Computed values

## NbSiAs in P4/nmm, on the lattice of NbSiSb
r2SCAN meta-GGA results
lowest zone-center optical phonon frequency (negative if imaginary): 87.86 cm⁻¹

## TaAgCu4 in F-43m
SevenNet-l3i5 (machine-learned potential) results
lowest zone-center optical phonon frequency (negative if imaginary): 77.52 cm⁻¹